{"compound": "As2SSe2", "space_group": "C2/m, No. 12", "system": "point defect Sb(Se) (3-fold site), 1 in 12", "method": "r²SCAN+rVV10", "remark": "doubtful: it includes the strain energy of another functional's geometry", "ΔE_sub [eV]": 1.07}
{"compound": "orthorhombic GeS", "space_group": "Pnma, No. 62", "method": "HSE06", "calculated largest energy gap near the Fermi level [eV]": 1.702, "calculated energy gap between occupied and unoccupied states [eV]": 1.702, "measured": "band gap = 1.7 eV (approximate value)"}
{"compound": "strontium calcium sulfide (SrCa5S6)", "space_group": "C2/m, No. 12", "system": "(010) slab, 6.0 Å film", "method": "HISS", "electron affinity [eV]": 2.27}
{"compound": "MgZr6Sn", "space_group": "P-6m2", "system": "neutral Zr vacancy (site 1 of 2), 24-atom cell, from the pure elements", "method": "HSE06", "remark": "doubtful: it includes the strain energy of another functional's geometry", "E_form [eV]": 2.40}